Q: What does r2SCAN meta-GGA give for Cr₃Si₄ in I4/mmm (remark: metallic, and in good metals electrons carry most of the heat)?
A: The B/G is 1.33, the P-wave velocity VP is 9.01 km/s, the transverse sound velocity is 5.52 km/s, the average speed of sound is 6.10 km/s, the Debye temperature TD is 802 K and the minimum lattice contribution to the thermal conductivity is 2.2 W m-1 K-1.

Q: What does r2SCAN+rVV10 give for Y₄As₃ in R-3m?
A: The Y 4d PDOS per atom integrated over occupied states is 2.0, the As 4s PDOS per atom integrated over occupied states is 1.5, the mean energy of the filled arsenic 4s states measured from the Fermi level is -11.02 eV, the As 4p PDOS per atom integrated over occupied states is 3.9 and the mean energy of the filled arsenic 4p states measured from the Fermi level is -2.99 eV.

Task: estimate the r2SCAN meta-GGA result for CoGaGe in Pnma.
Answer: modulus of the gallium nuclear quadrupole coupling e²Qq/h 37.0 MHz, highest ν_NQR(Ga) 20.3 MHz, electric field gradient (EFG) Vzz at germanium nuclei -9.71 ×10²¹ V/m², ηQ(Ge) 0.95, modulus of the germanium nuclear quadrupole coupling e²Qq/h 46.0 MHz and highest ν_NQR(Ge) 7.07 MHz

Q: What does r2SCAN meta-GGA give for VPd in P4/mmm?
A: The ΔHf is -0.22 eV atom⁻¹.

Q: What does r2SCAN meta-GGA give for Mg₄PdAg₂In in R-3m?
A: The volume-normalized absorption cross section of a small nanosphere in water (400–700 nm) is 12 μm²/μm³ and the volume-normalized absorption cross section of a small nanosphere in water (700–1350 nm) is 3.6 μm²/μm³.

Q: What does r2SCAN+U give for Fr₂CrF₅ in P4/mmm?
A: The electric field gradient (EFG) Vzz at francium nuclei is 21.6 ×10²¹ V/m², the ηQ(Fr) is 0.91, the electric field gradient (EFG) Vzz at chromium nuclei is 7.14 ×10²¹ V/m², the ηQ(Cr) is 0.00, the modulus of the chromium nuclear quadrupole coupling e²Qq/h is 25.9 MHz and the highest ν_NQR(Cr) is 13.0 MHz.

Task: estimate the r2SCAN meta-GGA result for NbNi₆Al in P-6m2.
Answer: lightness in the CIE L*a*b* color space 83, a* 1, b* 2 and CIELAB chroma 2

Task: estimate the r2SCAN meta-GGA result for HfTa₃Co₂ in Fmm2.
Answer: Hf 5d PDOS per atom integrated over occupied states 3.2, mean energy of the filled hafnium 5d states measured from the Fermi level -2.22 eV, Ta 5d PDOS per atom integrated over occupied states 4.0, mean energy of the filled tantalum 5d states measured from the Fermi level -2.13 eV, Co 3d PDOS per atom integrated over occupied states 7.9 and mean energy of the filled cobalt 3d states measured from the Fermi level -2.11 eV